DFT results

## CsFr$_{3}$H$_{4}$Pt$_{2}$ (space group Amm2, No. 38), +1.5% biaxial strain in the (100) plane
r2SCAN+SOC results
E$_{strained}$ − E$_{unstrained}$: 1.286 meV atom⁻¹
⟨σ$_{∥}$⟩ (tension positive): 0.479 GPa

## Ir$_{3}$SrTi$_{2}$ (space group P4/mmm, No. 123)
HSE06 results
calculated band-gap energy: 0.0 eV